Within SevenNet-0 (machine-learned potential), the hafnium zirconium molybdenum oxide HfZr₂MoO₈ [P4̄m2, no. 115] is found to have a lowest Γ-point phonon frequency excluding acoustic modes (imaginary reported as negative) of 22.68 cm⁻¹.
ordered Sn₀.₂₅Si₀.₇₅C [P3m1, no. 156] ((0001) in-plane biaxial strain of -3%) was studied in GGA-PBEsol, where its lowest Γ-point phonon frequency excluding acoustic modes (imaginary reported as negative) equals 111.0 cm⁻¹ and its average high-frequency dielectric constant equals 7.801.
Within GGA-PBE, Mg₂BePAs [P3m1, no. 156] is found to have a lowest Γ-point phonon frequency excluding acoustic modes (imaginary reported as negative) of 113.1 cm⁻¹.
Within MACE-MPA-0 (machine-learned potential), the hafnium tin nitride Hf₃Sn₃N₈ [R3̄m, no. 166] is found to have a lowest Γ-point phonon frequency excluding acoustic modes (imaginary reported as negative) of 42.53 cm⁻¹.
Within LDA, the Mn-Cr-Ga compound MnCrGa₂ [Fm3̄m, no. 225] is found to have a lowest Γ-point phonon frequency excluding acoustic modes (imaginary reported as negative) of 201.3 cm⁻¹.
the tungsten carbide W₆C₅ [C2/m, no. 12] was studied in PET-OMat-S (machine-learned potential), where its lowest Γ-point phonon frequency excluding acoustic modes (imaginary reported as negative) equals 96.19 cm⁻¹.
Within GGA-PBEsol, L10 NiZn ((001) in-plane biaxial strain of +2%) is found to have a lowest Γ-point phonon frequency excluding acoustic modes (imaginary reported as negative) of 253.1 cm⁻¹.
Within GGA-PBEsol, the cesium scandium fluoride CsScF₄ [I4̄m2, no. 119] (remark: doubtful) is found to have a lowest Γ-point phonon frequency excluding acoustic modes (imaginary reported as negative) of -77.99 cm⁻¹.
InGaNAs [I212121] was studied in GGA-PBE, where its lowest Γ-point phonon frequency excluding acoustic modes (imaginary reported as negative) equals 76.65 cm⁻¹.
the Ag-Sn compound AgSn [P6̄m2, no. 187] (using the AgAl cell parameters) was studied in GGA-PBEsol, where its lowest Γ-point phonon frequency excluding acoustic modes (imaginary reported as negative) equals 102.0 cm⁻¹.
In2GaAlSb4 [R3m] was studied in SevenNet-0+D3(BJ) (machine-learned potential), where its lowest Γ-point phonon frequency excluding acoustic modes (imaginary reported as negative) equals 28.08 cm⁻¹.
Al2AsSb [R3m] (+2.4% biaxial strain in the (10-10) plane, other dimensions held) was studied in SevenNet-0 (machine-learned potential), where its lowest Γ-point phonon frequency excluding acoustic modes (imaginary reported as negative) equals 65.50 cm⁻¹.
ordered In₀.₅Al₀.₅Sb [R3m, no. 160] (sheared by +2.25% between the [11̄00] and [0001] axes) was studied in PBEsol+D3, where its lowest Γ-point phonon frequency excluding acoustic modes (imaginary reported as negative) equals 37.42 cm⁻¹.
Within r2SCAN+rVV10, ordered In₀.₂₅Ga₀.₇₅Se₀.₇₅S₀.₂₅ [P3m1, no. 156] (at 4 GPa) is found to have a lowest Γ-point phonon frequency excluding acoustic modes (imaginary reported as negative) of 32.43 cm⁻¹.
Within GGA-PBEsol, SbNbO₄ [P2₁/c, no. 14] is found to have a lowest Γ-point phonon frequency excluding acoustic modes (imaginary reported as negative) of 51.41 cm⁻¹, an average high-frequency dielectric constant of 6.168 and an orientationally averaged refractive index in the long-wavelength limit of 2.484. Experimentally, SbNbO4 (stibiocolumbite, Pna21) has a refractive index of 2.419 (at 589 nm, middle principal value, natural mineral, may contain Ta).
Within SevenNet-l3i5+D3(BJ) (machine-learned potential), ordered W₀.₅Mo₀.₅SSe [P6̄m2, no. 187] is found to have a lowest Γ-point phonon frequency excluding acoustic modes (imaginary reported as negative) of 18.81 cm⁻¹.
the Zn-Cu compound ZnCu₂ [I4/mmm, no. 139] ((001) in-plane biaxial strain of -1%) was studied in GGA-PBE, where its lowest Γ-point phonon frequency excluding acoustic modes (imaginary reported as negative) equals 173.2 cm⁻¹.
ordered Ga₀.₅Al₀.₅N [R3̄m, no. 166] (using the ScAlN₂ cell parameters) was studied in PET-MAD-S 1.6+D3(BJ) (machine-learned potential), where its lowest Γ-point phonon frequency excluding acoustic modes (imaginary reported as negative) equals 138.3 cm⁻¹.
Within MACE-MPA-0 (machine-learned potential), WO₂ (tungsten dioxide) [P4₂/mnm, no. 136] (using the PbO₂ cell parameters) is found to have a lowest Γ-point phonon frequency excluding acoustic modes (imaginary reported as negative) of 52.21 cm⁻¹.
Within MACE-MPA-0 (machine-learned potential), the Rh-Pd compound RhPd [P4/mmm, no. 123] (-3.6% [110] uniaxial strain, lateral dimensions fixed) is found to have a lowest Γ-point phonon frequency excluding acoustic modes (imaginary reported as negative) of 141.6 cm⁻¹.
Within GGA-PBEsol, WC-type MoN [P-6m2] (-3% biaxial strain in the (0001) plane) is found to have a lowest Γ-point phonon frequency excluding acoustic modes (imaginary reported as negative) of 537.5 cm⁻¹.
zinc-blende Si₀.₅Ge₀.₅ (-2.25% (001) biaxial strain, out-of-plane dimension fixed) was studied in PET-OMAD-S (machine-learned potential), where its lowest Γ-point phonon frequency excluding acoustic modes (imaginary reported as negative) equals 421.3 cm⁻¹.
gamma-indium monoselenide [R3m, no. 160] (+3% [0001] uniaxial strain) was studied in r2SCAN+D3(BJ)-ATM, where its lowest Γ-point phonon frequency excluding acoustic modes (imaginary reported as negative) equals 39.76 cm⁻¹.
Within Stillinger-Weber (force field), ordered Cd₀.₅Zn₀.₅S₀.₂Te₀.₈ [Cm, no. 8] is found to have a lowest Γ-point phonon frequency excluding acoustic modes (imaginary reported as negative) of 32.94 cm⁻¹.
Mg₂ZrGeO₆ [R3, no. 146] was studied in rigid-ion Morse (force field), where its lowest Γ-point phonon frequency excluding acoustic modes (imaginary reported as negative) equals 198.4 cm⁻¹.
A 2D sheet of NiCl₂ (nickel(II) chloride) was studied in LDA, where its lowest Γ-point phonon frequency excluding acoustic modes (imaginary reported as negative) equals 183.0 cm⁻¹.
GeSi3 [R3m] was studied in GFN1-xTB (tight binding), where its lowest Γ-point phonon frequency excluding acoustic modes (imaginary reported as negative) equals 79.57 cm⁻¹.
the potassium arsenide K₄As₃ [Cmcm, no. 63] was studied in PET-OMat-S (machine-learned potential), where its lowest Γ-point phonon frequency excluding acoustic modes (imaginary reported as negative) equals 36.89 cm⁻¹.
ScAlO₃ (scandium aluminate) [Cm, no. 8] was studied in GGA-PBEsol, where its lowest Γ-point phonon frequency excluding acoustic modes (imaginary reported as negative) equals 22.71 cm⁻¹, its average high-frequency dielectric constant equals 4.062 and its orientationally averaged refractive index in the long-wavelength limit equals 2.015.
Within PET-OMat-S (machine-learned potential), the Fe-Co-Pd-Rh compound FeCoPdRh [Pmmm, no. 47] is found to have a lowest Γ-point phonon frequency excluding acoustic modes (imaginary reported as negative) of 117.0 cm⁻¹.
the barium zirconium tantalum oxide Ba₂ZrTaO₆ [P4/mmm, no. 123] was studied in SevenNet-0 (machine-learned potential), where its lowest Γ-point phonon frequency excluding acoustic modes (imaginary reported as negative) equals 74.87 cm⁻¹.
Within PET-OMAD-S (machine-learned potential), anatase (titanium dioxide) (-1% [001] uniaxial strain) is found to have a lowest Γ-point phonon frequency excluding acoustic modes (imaginary reported as negative) of 122.0 cm⁻¹.